DFT results

When Ge4STe3 (space group Pm) is calculated with GLLB-SC, the hole mass (harmonic mean over directions) is 0.069 m_e.

We ran GLLB-SC on Cd$_4$Mg$_2$S$_3$Se$_3$ (space group No. 156) (at 4 GPa) and found that its hole mass (harmonic mean over directions) is 0.493 m_e.

We ran PBE+D3 on Mg$_3$N$_2$O$_8$ (space group No. 14) (+1% uniaxial strain along [001]) (remark: doubtful) and found that its hole mass (harmonic mean over directions) is 7.424 m_e.

We ran GGA-PBEsol on Pb2WO5 (space group Pnma) (remark: doubtful) and found that its hole mass (harmonic mean over directions) is 2.372 m_e.

When Al$_8$Te$_3$Se$_3$S$_2$ (space group No. 6) is calculated with PBE+D3, the hole mass (harmonic mean over directions) is 0.328 m_e.

We ran GGA-PBE on Ti$_2$ZnMgO$_6$ (space group No. 8) and found that its hole mass (harmonic mean over directions) is 1.443 m_e.

When MgZnO2 (space group P3m1) (+2% uniaxial strain along [0001], other dimensions held) is calculated with GGA-PBEsol, the hole mass (harmonic mean over directions) is 0.916 m_e, the energy relative to the unstrained cell is 2.376 meV/atom and the uniaxial stress, positive in tension is 3.538 GPa.

When YNbO4 (space group P-4m2) (at 12 GPa) is calculated with GGA-PBE, the hole mass (harmonic mean over directions) is 1.322 m_e.

We ran rev-vdW-DF2 on WMo3Te8 (space group Imm2) (+3% shear strain between [001] and [010]) and found that its hole mass (harmonic mean over directions) is 1.528 m_e, its energy relative to the unstrained cell is 1.464 meV/atom and its shear stress is 0.604 GPa.

When Cd$_6$Te$_5$Se (space group No. 157) is calculated with PBE+D3, the hole mass (harmonic mean over directions) is 0.160 m_e.

We ran GLLB-SC on CdHgS2 (space group Cm) (-0.5% uniaxial strain along [100]) and found that its hole mass (harmonic mean over directions) is 0.273 m_e.

When PbCdSe2 (space group P3m1) is calculated with GGA-PBEsol, the hole mass (harmonic mean over directions) is 0.602 m_e.

We ran GLLB-SC on a sheet of Sc2Se2Te (+0.75% biaxial strain in its plane) and found that its hole mass (harmonic mean over directions) is 0.376 m_e.

When LaH$_2$Cl (space group No. 191) is calculated with GGA-PBEsol (remark: doubtful), the hole mass (harmonic mean over directions) is 0.285 m_e.

When Ga$_3$BAs$_4$ (space group No. 215) is calculated with GGA-PBE, the hole mass (harmonic mean over directions) is 0.109 m_e.

When InF3 (space group Pm-3m) (-3% biaxial strain in the (110) plane) is calculated with PW91 (remark: doubtful), the hole mass (harmonic mean over directions) is 2.688 m_e.

We ran GGA-PBEsol on a two-dimensional (2D) nanosheet of germanium monosulfide (on the lattice of GeSe) and found that its hole mass (harmonic mean over directions) is 0.310 m_e.

We ran revPBE on ZnCdMg$_2$Se$_4$ (space group No. 12) (remark: doubtful) and found that its hole mass (harmonic mean over directions) is 0.824 m_e.

We ran GGA-PBEsol on cubic lanthanum aluminate (space group No. 221) (+1.6% biaxial strain in the (001) plane, other dimensions held) (remark: doubtful) and found that its hole mass (harmonic mean over directions) is 0.898 m_e.

We ran GGA-PBE on Au$_3$TlS$_2$ (space group No. 12) and found that its hole mass (harmonic mean over directions) is 0.915 m_e.

We ran r²SCAN on LaSbSc$_2$O$_6$ (space group No. 155) and found that its hole mass (harmonic mean over directions) is 1.682 m_e.

We ran r²SCAN on Ga$_3$PAs$_2$ (space group No. 44) and found that its hole mass (harmonic mean over directions) is 0.158 m_e.

We ran GGA-PBEsol on NbTaLi$_2$O$_6$ (space group No. 146) (+3% uniaxial strain along [1-100]) and found that its hole mass (harmonic mean over directions) is 1.978 m_e, its energy relative to the unstrained cell is 4.868 meV/atom and its uniaxial stress, positive in tension is 5.219 GPa.

We ran GGA-PBE on orthorhombic potassium thioantimonate (+2% biaxial strain in the (001) plane) and found that its hole mass (harmonic mean over directions) is 2.003 m_e, its energy relative to the unstrained cell is 2.096 meV/atom and its mean in-plane stress, positive in tension is 0.571 GPa.

When 2H-zinc selenide (at 2 GPa) is calculated with GGA-PBEsol, the hole mass (harmonic mean over directions) is 0.276 m_e. Measurements on ZnSe (F-43m) at ambient pressure find a hole mass of 0.6 m_e (density-of-states).

When α-cristobalite-like carbon dioxide (+1.5% uniaxial strain along [001]) is calculated with GGA-PBE, the hole mass (harmonic mean over directions) is 1.504 m_e.

When cubic ScPb2TaO6 (space group Fm-3m) is calculated with GGA-PBE (remark: doubtful), the hole mass (harmonic mean over directions) is 0.754 m_e.

When lanthanum tantalate (space group No. 115) (on the lattice of LuTaO4) is calculated with r²SCAN, the hole mass (harmonic mean over directions) is 1.081 m_e.

When calcium phosphide (space group No. 164) (-1% uniaxial strain along [11-20]) is calculated with GLLB-SC, the hole mass (harmonic mean over directions) is 0.601 m_e.

We ran GGA-PBEsol on Mg3ZnS4 (space group C2/m) (-1.2% biaxial strain in the (010) plane) (remark: doubtful) and found that its hole mass (harmonic mean over directions) is 0.678 m_e.

We ran GGA-PBE on CaCdF$_4$ (space group No. 65) (remark: doubtful) and found that its hole mass (harmonic mean over directions) is 2.416 m_e.

We ran DFT-LDA on zinc chromite (space group No. 141) (+2.25% biaxial strain in the (001) plane) and found that its hole mass (harmonic mean over directions) is 2.332 m_e and its largest spin moment on one atom is 2.562 μB.